Calculated properties

crystal & space group & theory & result \\
\hline
rhombohedral Tl$_2$ThU$_3$O$_{12}$ & R$\bar{3}$m & hybrid DFT (HSE06) & computed bandgap energy 3.7 eV \\
rhombohedral Y$_3$ScSe$_6$ & R$\bar{3}$ & r²SCAN + spin-orbit coupling & spin splitting ΔE$_{VB}$ 0.00 meV; valence-band spin-splitting constant 0.00 eV Å; magnitude of the conduction-band spin splitting 0.00 meV; CB spin-splitting coefficient α 0.00 eV Å \\